Computed values

Within HSE, a vacancy of Al in wurtzite AlN (space group P63mc) (charge -1, spin 1, about Cs symmetry, nucleus: N with 3 Al at 1.87 to 1.89 Å, with the most spin, mean of 2 alike) is found to have an isotropic hyperfine parameter A_iso of ¹⁴N of 14.6 MHz, a ¹⁴N dipolar HFCC A_dip (A∥ = A_iso + 2A_dip) of 17.9 MHz, a quadrupolar coupling constant CQ for nitrogen-14 of 5.15 MHz, an EFG asymmetry parameter η of 0.02, an integrated spin magnetization in the atom's Voronoi volume of 0.780 electrons and a local s-channel spin population (PAW-sphere projection) of 0.021 electrons.